Computed values

crystal, system, functional, remark, mean effective coordination number of Y, mean bond length of Y [Å], mean Bader charge of Y [e], shortest distance from Y to H [Å], mean change in the bond vectors far from the dopants [Å]
"free-standing Hf0.5Zr0.5O2 slab (parent phase: monoclinic P21/c, orientation: (-111), cation layers: 6)", "Hf and Zr in alternate planes, bare, doped with 1 Y for Hf and 1 interstitial H per 44 Å² cell, dopants in the middle layers", r2SCAN+rVV10, not checked against measurements, 6.8, 2.255, 2.23, 2.68, 0.02